Simulation summary

Mn1 S1 Se1 Zn1 (space group R3m) was studied in PET-OMat-S (machine-learned potential) (remark: not the ground state), where its G_VRH equals 23.64 GPa, its E_VRH equals 63.61 GPa, its elastic constant C11 equals 103.3 GPa, its elastic constant C12 equals 47.11 GPa, its elastic constant C13 equals 47.18 GPa and its elastic constant C33 equals 131.2 GPa.